Relaxed structures from a DFT study of SiH3Cl adsorbed on Ni/Si-terminated NiSi(111) precovered with 6.9 Cl per nm²

They can include metastable forms and reference structures, such as a clean host or a free molecule. Learned potentials proposed many of the starting structures, and made any amorphous part.

A slab (Cl9H3Ni42Si49), relaxed in rev-vdW-DF2 with the first 51 atoms held:
103
Lattice="12.2077 0 0 -3.6401 9.4845 0 0 0 27.5" pbc="T T F"
Si 10.925 0.632 6
Si 5.643 3.794 6
Si 0.36 6.955 6
Ni 10.224 2.833 6.214
Ni 4.942 5.995 6.214
Ni -0.341 9.156 6.214
Si 5.426 0.475 6.349
Si 0.144 3.637 6.349
Si 7.069 6.798 6.349
Si 1.746 1.488 6.425
Si 8.671 4.65 6.425
Si 3.389 7.811 6.425
Ni 3.874 2.291 6.56
Ni -1.409 5.453 6.56
Ni 5.516 8.614 6.56
Si 8.455 1.331 6.774
Si 3.172 4.492 6.774
Si -2.11 7.654 6.774
Ni 6.365 2.25 7.511
Ni 1.083 5.412 7.511
Ni 8.008 8.573 7.511
Ni -0.119 1.743 7.78
Ni 6.806 4.905 7.78
Ni 1.523 8.066 7.78
Si 9.998 2.662 8.517
Si 4.716 5.824 8.517
Si -0.567 8.985 8.517
Ni 2.372 1.702 8.731
Ni 9.297 4.863 8.731
Ni 4.015 8.025 8.731
Si 6.102 0.357 8.942
Si 4.499 2.505 8.866
Si 0.82 3.518 8.942
Si -0.783 5.667 8.866
Si 7.745 6.68 8.942
Si 6.142 8.828 8.866
Ni 8.229 1.16 9.077
Ni 2.947 4.321 9.077
Ni -2.336 7.483 9.077
Si 0.603 0.2 9.291
Si 7.528 3.361 9.291
Si 2.246 6.522 9.291
Ni 10.721 1.119 10.028
Ni 5.438 4.28 10.028
Ni 0.156 7.441 10.028
Ni 4.236 0.612 10.296
Ni -1.046 3.773 10.296
Ni 5.879 6.934 10.296
Si 2.147 1.531 11.033
Si 9.072 4.692 11.033
Si 3.789 7.854 11.033
Ni 6.734 0.611 11.208
Ni 8.363 6.91 11.198
Ni 1.411 3.741 11.289
Si 8.869 1.394 11.424
Si 5.153 2.404 11.4
Si 3.561 4.551 11.415
Si -0.129 5.558 11.393
Si -1.706 7.692 11.412
Si 6.796 8.719 11.437
Ni -3.252 9.473 11.512
Ni 7.317 3.203 11.562
Ni 2.033 6.375 11.582
Si 1.359 8.576 11.749
Si 6.609 5.404 11.769
Si -0.352 2.204 11.854
Ni -0.813 9.425 12.7
Ni 3.301 2.628 12.844
Ni 9.7 3.112 12.802
Ni -2.006 5.804 12.826
Ni 4.409 6.275 12.773
Ni 4.939 8.952 12.844
Si 6.589 0.361 13.547
Si 8.198 6.681 13.546
Ni 5.746 2.523 13.571
Si 1.278 3.443 13.649
Ni 0.468 5.635 13.556
Ni 7.428 8.878 13.614
Si 0.91 0.301 13.772
Ni 6.405 5.081 13.918
Ni 1.188 8.207 13.898
Si 7.796 3.246 13.993
Si 2.524 6.299 14.015
Ni -0.544 1.973 14.12
Si -0.982 7.446 14.065
Si 9.498 1.1 14.164
Si 4.239 4.265 14.17
Si 4.221 0.976 14.255
Si -1.147 4.245 14.318
Si 5.849 7.341 14.283
H -0.674 2.036 15.81
Cl 7.495 4.308 15.901
Cl 2.259 7.408 15.895
Cl -1.566 7.699 16.075
Cl 8.837 1.174 16.188
Cl 3.8 4.312 16.237
Cl 4.077 1.005 16.326
Cl -1.418 4.488 16.361
Cl 5.658 7.35 16.351
H 7.979 9.214 16.702
H 1.427 1.202 16.753
Si -0.045 1.095 16.863
Cl -0.635 1.883 18.671

A slab (Cl9H3Ni42Si49), relaxed in rev-vdW-DF2 with the first 51 atoms held:
103
Lattice="12.2077 0 0 -3.6401 9.4845 0 0 0 27.5" pbc="T T F"
Si 10.925 0.632 6
Si 5.643 3.794 6
Si 0.36 6.955 6
Ni 10.224 2.833 6.214
Ni 4.942 5.995 6.214
Ni -0.341 9.156 6.214
Si 5.426 0.475 6.349
Si 0.144 3.637 6.349
Si 7.069 6.798 6.349
Si 1.746 1.488 6.425
Si 8.671 4.65 6.425
Si 3.389 7.811 6.425
Ni 3.874 2.291 6.56
Ni -1.409 5.453 6.56
Ni 5.516 8.614 6.56
Si 8.455 1.331 6.774
Si 3.172 4.492 6.774
Si -2.11 7.654 6.774
Ni 6.365 2.25 7.511
Ni 1.083 5.412 7.511
Ni 8.008 8.573 7.511
Ni -0.119 1.743 7.78
Ni 6.806 4.905 7.78
Ni 1.523 8.066 7.78
Si 9.998 2.662 8.517
Si 4.716 5.824 8.517
Si -0.567 8.985 8.517
Ni 2.372 1.702 8.731
Ni 9.297 4.863 8.731
Ni 4.015 8.025 8.731
Si 6.102 0.357 8.942
Si 4.499 2.505 8.866
Si 0.82 3.518 8.942
Si -0.783 5.667 8.866
Si 7.745 6.68 8.942
Si 6.142 8.828 8.866
Ni 8.229 1.16 9.077
Ni 2.947 4.321 9.077
Ni -2.336 7.483 9.077
Si 0.603 0.2 9.291
Si 7.528 3.361 9.291
Si 2.246 6.522 9.291
Ni 10.721 1.119 10.028
Ni 5.438 4.28 10.028
Ni 0.156 7.441 10.028
Ni 4.236 0.612 10.296
Ni -1.046 3.773 10.296
Ni 5.879 6.934 10.296
Si 2.147 1.531 11.033
Si 9.072 4.692 11.033
Si 3.789 7.854 11.033
Ni 6.721 0.587 11.194
Ni 1.45 3.772 11.212
Ni 8.336 6.903 11.291
Si 8.858 1.368 11.413
Si 5.156 2.395 11.435
Si 3.585 4.554 11.425
Si -0.13 5.567 11.398
Si -1.721 7.714 11.415
Si 6.799 8.719 11.397
Ni 7.314 3.153 11.514
Ni 0.392 0.05 11.578
Ni 2.035 6.366 11.565
Si -0.287 2.252 11.753
Si 6.578 5.368 11.847
Si 1.328 8.566 11.766
Ni 9.743 3.103 12.699
Ni 3.298 2.625 12.843
Ni -1.982 5.794 12.838
Ni 4.42 6.271 12.802
Ni 4.923 8.961 12.827
Ni -0.872 9.435 12.778
Si 6.559 0.356 13.541
Si 1.299 3.51 13.549
Ni 5.788 2.555 13.613
Ni 0.462 5.673 13.57
Ni 7.4 8.804 13.562
Si 8.205 6.604 13.658
Si 7.832 3.468 13.789
Ni -0.468 1.888 13.903
Ni 1.134 8.235 13.913
Si 0.886 0.002 14.016
Si 2.514 6.388 13.994
Si 9.574 1.122 14.069
Ni 6.384 5.131 14.104
Si 4.231 4.253 14.157
Si -1.031 7.426 14.161
Si 4.216 1.012 14.28
Si -1.08 4.143 14.252
Si 5.794 7.399 14.313
Cl 0.621 1.098 15.908
H 6.485 5.027 15.933
Cl 2.229 7.458 15.898
Cl 8.906 1.414 16.054
Cl 3.57 4.308 16.185
Cl -1.457 7.489 16.224
Cl -1.308 4.161 16.306
Cl 4.055 1.024 16.352
Cl 5.537 7.662 16.361
H 6.634 3.136 17.445
Si 6.554 4.619 17.411
Cl 8.29 5.443 18.147
H 5.426 5.185 18.182

A slab (Cl9H3Ni42Si49), relaxed in rev-vdW-DF2 with the first 51 atoms held:
103
Lattice="12.2077 0 0 -3.6401 9.4845 0 0 0 27.5" pbc="T T F"
Si 10.925 0.632 6
Si 5.643 3.794 6
Si 0.36 6.955 6
Ni 10.224 2.833 6.214
Ni 4.942 5.995 6.214
Ni -0.341 9.156 6.214
Si 5.426 0.475 6.349
Si 0.144 3.637 6.349
Si 7.069 6.798 6.349
Si 1.746 1.488 6.425
Si 8.671 4.65 6.425
Si 3.389 7.811 6.425
Ni 3.874 2.291 6.56
Ni -1.409 5.453 6.56
Ni 5.516 8.614 6.56
Si 8.455 1.331 6.774
Si 3.172 4.492 6.774
Si -2.11 7.654 6.774
Ni 6.365 2.25 7.511
Ni 1.083 5.412 7.511
Ni 8.008 8.573 7.511
Ni -0.119 1.743 7.78
Ni 6.806 4.905 7.78
Ni 1.523 8.066 7.78
Si 9.998 2.662 8.517
Si 4.716 5.824 8.517
Si -0.567 8.985 8.517
Ni 2.372 1.702 8.731
Ni 9.297 4.863 8.731
Ni 4.015 8.025 8.731
Si 6.102 0.357 8.942
Si 4.499 2.505 8.866
Si 0.82 3.518 8.942
Si -0.783 5.667 8.866
Si 7.745 6.68 8.942
Si 6.142 8.828 8.866
Ni 8.229 1.16 9.077
Ni 2.947 4.321 9.077
Ni -2.336 7.483 9.077
Si 0.603 0.2 9.291
Si 7.528 3.361 9.291
Si 2.246 6.522 9.291
Ni 10.721 1.119 10.028
Ni 5.438 4.28 10.028
Ni 0.156 7.441 10.028
Ni 4.236 0.612 10.296
Ni -1.046 3.773 10.296
Ni 5.879 6.934 10.296
Si 2.147 1.531 11.033
Si 9.072 4.692 11.033
Si 3.789 7.854 11.033
Ni 1.441 3.746 11.19
Ni 8.368 6.93 11.224
Ni 6.703 0.589 11.275
Si 8.848 1.39 11.416
Si 5.157 2.399 11.394
Si 3.574 4.53 11.418
Si -1.704 7.704 11.419
Si 6.796 8.729 11.401
Si -0.121 5.556 11.455
Ni 2.037 6.324 11.538
Ni 0.389 0.049 11.578
Ni 7.319 3.211 11.575
Si -0.316 2.248 11.766
Si 6.625 5.409 11.76
Si 1.312 8.535 11.78
Ni 4.443 6.254 12.728
Ni 3.285 2.626 12.831
Ni 9.697 3.108 12.778
Ni 4.944 8.95 12.834
Ni -0.874 9.434 12.756
Ni -1.989 5.789 12.859
Si 1.287 3.53 13.537
Si 6.555 0.242 13.64
Ni 5.768 2.459 13.553
Ni 0.5 5.719 13.641
Si 8.22 6.668 13.566
Ni 7.377 8.822 13.581
Ni -0.49 1.894 13.91
Ni 6.453 5.047 13.913
Si 2.549 6.608 13.875
Si 0.876 0.002 13.995
Si 7.813 3.159 14.014
Ni 1.083 8.258 13.955
Si 4.296 4.249 14.087
Si 9.543 1.098 14.16
Si -1.057 7.419 14.193
Si 4.181 1.016 14.27
Si -1.066 4.16 14.277
Si 5.821 7.301 14.27
Cl 0.655 1.146 15.867
Cl 7.538 4.26 15.906
Cl 3.708 4.377 16.101
Cl 9.103 1.159 16.222
Cl -1.562 7.504 16.245
Cl 4.034 0.993 16.337
Cl -1.25 4.167 16.345
Cl 5.512 7.321 16.316
Cl 2.055 7.457 17.565
H 1.407 4.684 18.156
Si 1.225 6.011 18.799
H -0.217 6.32 18.981
H 1.942 6.066 20.1

A slab (Cl9H3Ni42Si49), relaxed in rev-vdW-DF2 with the first 51 atoms held:
103
Lattice="12.2077 0 0 -3.6401 9.4845 0 0 0 27.5" pbc="T T F"
Si 10.925 0.632 6
Si 5.643 3.794 6
Si 0.36 6.955 6
Ni 10.224 2.833 6.214
Ni 4.942 5.995 6.214
Ni -0.341 9.156 6.214
Si 5.426 0.475 6.349
Si 0.144 3.637 6.349
Si 7.069 6.798 6.349
Si 1.746 1.488 6.425
Si 8.671 4.65 6.425
Si 3.389 7.811 6.425
Ni 3.874 2.291 6.56
Ni -1.409 5.453 6.56
Ni 5.516 8.614 6.56
Si 8.455 1.331 6.774
Si 3.172 4.492 6.774
Si -2.11 7.654 6.774
Ni 6.365 2.25 7.511
Ni 1.083 5.412 7.511
Ni 8.008 8.573 7.511
Ni -0.119 1.743 7.78
Ni 6.806 4.905 7.78
Ni 1.523 8.066 7.78
Si 9.998 2.662 8.517
Si 4.716 5.824 8.517
Si -0.567 8.985 8.517
Ni 2.372 1.702 8.731
Ni 9.297 4.863 8.731
Ni 4.015 8.025 8.731
Si 6.102 0.357 8.942
Si 4.499 2.505 8.866
Si 0.82 3.518 8.942
Si -0.783 5.667 8.866
Si 7.745 6.68 8.942
Si 6.142 8.828 8.866
Ni 8.229 1.16 9.077
Ni 2.947 4.321 9.077
Ni -2.336 7.483 9.077
Si 0.603 0.2 9.291
Si 7.528 3.361 9.291
Si 2.246 6.522 9.291
Ni 10.721 1.119 10.028
Ni 5.438 4.28 10.028
Ni 0.156 7.441 10.028
Ni 4.236 0.612 10.296
Ni -1.046 3.773 10.296
Ni 5.879 6.934 10.296
Si 2.147 1.531 11.033
Si 9.072 4.692 11.033
Si 3.789 7.854 11.033
Ni 6.723 0.584 11.188
Ni 1.442 3.768 11.229
Ni 8.346 6.912 11.274
Si 8.857 1.366 11.419
Si 3.578 4.542 11.419
Si -0.129 5.568 11.4
Si -1.716 7.715 11.417
Si 6.801 8.721 11.397
Si 5.159 2.393 11.454
Ni 7.318 3.16 11.532
Ni 0.394 0.049 11.574
Ni 2.031 6.374 11.584
Si -0.3 2.246 11.763
Si 6.597 5.373 11.778
Si 1.325 8.572 11.765
Ni 9.727 3.093 12.721
Ni -1.983 5.791 12.832
Ni 4.411 6.273 12.752
Ni 4.928 8.949 12.832
Ni -0.867 9.431 12.784
Ni 3.294 2.627 12.863
Si 6.571 0.369 13.535
Ni 5.781 2.558 13.635
Si 1.292 3.503 13.571
Ni 0.447 5.656 13.58
Si 8.198 6.571 13.639
Ni 7.411 8.789 13.558
Ni -0.48 1.891 13.92
Si 7.831 3.445 13.856
Ni 1.162 8.21 13.907
Si 0.889 0.014 14.017
Ni 6.367 5.096 13.953
Si 2.519 6.298 13.998
Si 9.57 1.091 14.095
Si 4.225 4.259 14.2
Si -1.017 7.423 14.156
Si 4.222 0.995 14.283
Si -1.116 4.144 14.271
Si 5.828 7.338 14.267
Cl 0.614 1.105 15.913
Cl 2.302 7.451 15.859
Cl 8.95 1.247 16.097
Cl -1.454 7.49 16.216
Cl 4.064 1.004 16.349
Cl -1.452 4.165 16.315
Cl 3.768 4.338 16.262
Cl 5.674 7.346 16.344
H 7.162 4.299 16.677
H 8.3 6.011 17.995
Si 7.412 4.819 18.052
H 6.129 5.13 18.733
Cl 8.372 3.334 19.131

A slab (Cl9H3Ni42Si49), relaxed in rev-vdW-DF2 with the first 51 atoms held:
103
Lattice="12.2077 0 0 -3.6401 9.4845 0 0 0 27.5" pbc="T T F"
Si 10.925 0.632 6
Si 5.643 3.794 6
Si 0.36 6.955 6
Ni 10.224 2.833 6.214
Ni 4.942 5.995 6.214
Ni -0.341 9.156 6.214
Si 5.426 0.475 6.349
Si 0.144 3.637 6.349
Si 7.069 6.798 6.349
Si 1.746 1.488 6.425
Si 8.671 4.65 6.425
Si 3.389 7.811 6.425
Ni 3.874 2.291 6.56
Ni -1.409 5.453 6.56
Ni 5.516 8.614 6.56
Si 8.455 1.331 6.774
Si 3.172 4.492 6.774
Si -2.11 7.654 6.774
Ni 6.365 2.25 7.511
Ni 1.083 5.412 7.511
Ni 8.008 8.573 7.511
Ni -0.119 1.743 7.78
Ni 6.806 4.905 7.78
Ni 1.523 8.066 7.78
Si 9.998 2.662 8.517
Si 4.716 5.824 8.517
Si -0.567 8.985 8.517
Ni 2.372 1.702 8.731
Ni 9.297 4.863 8.731
Ni 4.015 8.025 8.731
Si 6.102 0.357 8.942
Si 4.499 2.505 8.866
Si 0.82 3.518 8.942
Si -0.783 5.667 8.866
Si 7.745 6.68 8.942
Si 6.142 8.828 8.866
Ni 8.229 1.16 9.077
Ni 2.947 4.321 9.077
Ni -2.336 7.483 9.077
Si 0.603 0.2 9.291
Si 7.528 3.361 9.291
Si 2.246 6.522 9.291
Ni 10.721 1.119 10.028
Ni 5.438 4.28 10.028
Ni 0.156 7.441 10.028
Ni 4.236 0.612 10.296
Ni -1.046 3.773 10.296
Ni 5.879 6.934 10.296
Si 2.147 1.531 11.033
Si 9.072 4.692 11.033
Si 3.789 7.854 11.033
Ni 6.717 0.602 11.239
Ni 1.44 3.762 11.229
Ni 8.367 6.917 11.217
Si 8.86 1.381 11.423
Si 5.157 2.405 11.396
Si 3.569 4.549 11.413
Si -0.134 5.562 11.403
Si -1.713 7.712 11.407
Si 6.808 8.718 11.415
Ni 0.385 0.055 11.588
Ni 7.322 3.22 11.616
Ni 2.027 6.369 11.578
Si -0.321 2.249 11.773
Si 6.606 5.406 11.767
Si 1.316 8.563 11.77
Ni 9.743 3.154 12.655
Ni 3.299 2.618 12.842
Ni -1.99 5.789 12.847
Ni 4.425 6.248 12.778
Ni 4.923 8.9 12.821
Ni -0.868 9.428 12.751
Si 6.556 0.275 13.58
Ni 5.755 2.459 13.562
Si 1.304 3.501 13.567
Ni 0.458 5.652 13.574
Si 8.244 6.703 13.57
Ni 7.352 8.842 13.614
Ni -0.5 1.874 13.932
Ni 6.523 4.99 13.917
Ni 1.139 8.174 13.918
Si 9.506 1.163 13.988
Si 2.532 6.295 14.005
Si -2.758 9.424 13.992
Si 7.86 2.937 14.083
Si 4.308 4.245 14.133
Si -1.05 7.415 14.173
Si 4.193 0.962 14.268
Si -1.089 4.13 14.257
Si 5.862 7.254 14.266
Cl 0.683 1.087 15.866
Cl 7.626 4.198 15.872
Cl 2.277 7.343 15.908
Cl 3.922 4.312 16.204
Cl -1.458 7.43 16.245
Cl 3.995 0.971 16.329
Cl -1.262 4.089 16.334
Cl 5.704 7.402 16.337
H 10.123 1.034 16.936
Cl 7.274 0.907 17.425
Si 9.223 1.064 18.119
H 9.349 2.356 18.844
H 5.854 9.4 19.023

A slab (Cl8Ni42Si48), relaxed in rev-vdW-DF2 with the first 51 atoms held:
98
Lattice="12.2077 0 0 -3.6401 9.4845 0 0 0 27.5" pbc="T T F"
Si 10.925 0.632 6
Si 5.643 3.794 6
Si 0.36 6.955 6
Ni 10.224 2.833 6.214
Ni 4.942 5.995 6.214
Ni -0.341 9.156 6.214
Si 5.426 0.475 6.349
Si 0.144 3.637 6.349
Si 7.069 6.798 6.349
Si 1.746 1.488 6.425
Si 8.671 4.65 6.425
Si 3.389 7.811 6.425
Ni 3.874 2.291 6.56
Ni -1.409 5.453 6.56
Ni 5.516 8.614 6.56
Si 8.455 1.331 6.774
Si 3.172 4.492 6.774
Si -2.11 7.654 6.774
Ni 6.365 2.25 7.511
Ni 1.083 5.412 7.511
Ni 8.008 8.573 7.511
Ni -0.119 1.743 7.78
Ni 6.806 4.905 7.78
Ni 1.523 8.066 7.78
Si 9.998 2.662 8.517
Si 4.716 5.824 8.517
Si -0.567 8.985 8.517
Ni 2.372 1.702 8.731
Ni 9.297 4.863 8.731
Ni 4.015 8.025 8.731
Si 6.102 0.357 8.942
Si 4.499 2.505 8.866
Si 0.82 3.518 8.942
Si -0.783 5.667 8.866
Si 7.745 6.68 8.942
Si 6.142 8.828 8.866
Ni 8.229 1.16 9.077
Ni 2.947 4.321 9.077
Ni -2.336 7.483 9.077
Si 0.603 0.2 9.291
Si 7.528 3.361 9.291
Si 2.246 6.522 9.291
Ni 10.721 1.119 10.028
Ni 5.438 4.28 10.028
Ni 0.156 7.441 10.028
Ni 4.236 0.612 10.296
Ni -1.046 3.773 10.296
Ni 5.879 6.934 10.296
Si 2.147 1.531 11.033
Si 9.072 4.692 11.033
Si 3.789 7.854 11.033
Ni 6.724 0.584 11.187
Ni 1.442 3.767 11.228
Ni 8.347 6.912 11.27
Si 8.857 1.367 11.419
Si 3.578 4.541 11.418
Si -0.129 5.567 11.401
Si -1.716 7.714 11.416
Si 6.8 8.721 11.398
Si 5.161 2.394 11.456
Ni 7.32 3.163 11.538
Ni 0.394 0.049 11.573
Ni 2.031 6.374 11.584
Si -0.304 2.246 11.765
Si 6.595 5.374 11.777
Si 1.327 8.572 11.764
Ni 9.722 3.092 12.727
Ni -1.984 5.791 12.831
Ni 4.411 6.274 12.75
Ni 4.928 8.95 12.833
Ni -0.866 9.431 12.781
Ni 3.292 2.627 12.861
Si 6.571 0.374 13.534
Ni 5.779 2.561 13.639
Si 1.289 3.501 13.57
Ni 0.447 5.655 13.582
Si 8.195 6.567 13.632
Ni 7.413 8.789 13.558
Ni -0.483 1.893 13.922
Si 7.83 3.448 13.875
Ni 6.363 5.096 13.949
Ni 1.162 8.21 13.906
Si 0.89 0.017 14.014
Si 2.519 6.3 13.996
Si 9.57 1.087 14.098
Si 4.22 4.26 14.199
Si -1.016 7.423 14.152
Si 4.221 0.995 14.28
Si -1.12 4.145 14.273
Si 5.829 7.338 14.266
Cl 0.616 1.11 15.911
Cl 2.315 7.458 15.855
Cl 8.959 1.213 16.109
Cl -1.461 7.494 16.211
Cl 4.056 0.997 16.345
Cl -1.469 4.171 16.314
Cl 3.76 4.332 16.258
Cl 5.711 7.286 16.338
